Simulation summary

crystal & space group & theory & real part of the relative permittivity at 633 nm & Im(ε) at 633 nm \\
\hline
La$_{3}$Ni$_{7}$Pd$_{2}$ & R$\bar{3}$m, no. 166 & r2SCAN meta-GGA & 2.2 & 25 \\
Chevrel-type CdMo$_{6}$S$_{8}$ & - & r2SCAN meta-GGA & 14 & 15 \\
Mg$_{4}$As$_{3}$ & I$\bar{4}$3d, no. 220 & r2SCAN meta-GGA & 7.3 & 2.5 \\
Y$_{6}$SbS$_{5}$ & C2/m, no. 12 & r2SCAN meta-GGA & -3.8 & 2.9 \\
Zr3RhPtAuZn3 & P-6 & r2SCAN meta-GGA & 4.4 & 28 \\
AuSn$_{4}$Te$_{5}$ & I4/mmm, no. 139 & r2SCAN+rVV10 & -24 & 42 \\
Pd14AgBi & P4/mmm & r2SCAN meta-GGA & -12 & 20 \\
Hf2SbSe2 & R-3m & r2SCAN+rVV10 & 7.1 & 7.5 \\
ScRuIn & Cmcm, no. 63 & r2SCAN meta-GGA & 8.2 & 22 \\
ScMg$_{5}$Pd$_{6}$ & P2/m, no. 10 & r2SCAN meta-GGA & -8.9 & 11 \\
HoNiAl$_{4}$ & Cmcm, no. 63 & r2SCAN meta-GGA & 0.83 & 24 \\
CaIr4Si2 & P42/mnm & r2SCAN meta-GGA & 7.9 & 21 \\
Ni$_{2}$PtAu & P4/mmm, no. 123 & r2SCAN meta-GGA & -14 & 17 \\
Mg2InGa9 & P4/mmm & r2SCAN meta-GGA & -52 & 22 \\
D019 La$_{3}$Al & - & r2SCAN meta-GGA & -10 & 28 \\
BaAu2Si2 & I4/mmm & r2SCAN meta-GGA & 3.5 & 13 \\
KLi$_{2}$Au$_{2}$As$_{2}$ & R$\bar{3}$m, no. 166 & r2SCAN meta-GGA & 2.1 & 7.8 \\
Sc$_{2}$ZrRh$_{4}$Zn & R$\bar{3}$m, no. 166 & r2SCAN meta-GGA & -1.3 & 13 \\
Y$_{4}$Cu$_{2}$AgAl & R$\bar{3}$m, no. 166 & r2SCAN meta-GGA & -0.71 & 13 \\
LiAu2Zn2 & C2/m & r2SCAN meta-GGA & -16 & 14 \\
NbVSn & I4mm & r2SCAN meta-GGA & 7.7 & 27 \\
BiSb$_{2}$ & C2/m, no. 12 & r2SCAN+rVV10 & 24 & 27 \\
TiAu$_{4}$Zn & C2/m, no. 12 & r2SCAN meta-GGA & 3.9 & 24 \\
Gd2OsIrP2O2 & P-4m2 & r2SCAN meta-GGA & 16 & 9.3 \\
Ca$_{2}$Pd$_{5}$Bi & I4mm, no. 107 & r2SCAN meta-GGA & -1.1 & 16 \\
Y5HfAs6 & C2/m & r2SCAN meta-GGA & 11 & 9.7 \\
Y8GeSb4Se3 & R-3m & r2SCAN+rVV10 & 7.0 & 8.6 \\
Ru$_{2}$VGe & Fm$\bar{3}$m, no. 225 & r2SCAN meta-GGA & 32 & 24 \\
LaCrMnC$_{2}$ & I$\bar{4}$m2, no. 119 & r2SCAN meta-GGA & -0.58 & 16 \\
Sr$_{2}$MgNbO$_{6}$ & Fm$\bar{3}$m, no. 225 & r2SCAN meta-GGA & 2.3 & 0.17 \\
NbPd$_{6}$Au & P4/mmm, no. 123 & r2SCAN meta-GGA & -6.7 & 43 \\
La$_{2}$Cd$_{3}$Sn$_{3}$ & Pmmm, no. 47 & r2SCAN meta-GGA & -15 & 18 \\